- wurtzite AlN (P63mc), Os on Al's site, charge -2, spin 3/2, about C3v symmetry, nucleus: N with 3 Al at 1.83 Å and 1 Os at 2.21 Å, 2.21 Å from the atom with the most spin, mean of 3 alike: r²SCAN on HSE06 geometries e²Qq/h (¹⁴N) 1.13 MHz, local spin population from Voronoi analysis 0.123 electrons
- ZrN(100) from a bare start, with 2.4 N per nm² substituted, each by 2 O, 0.84 nm² slab cell: r²SCAN+rVV10 (remark: a rebuilt layer, which a real surface needn't reach) broken back-bond count per simulation cell 2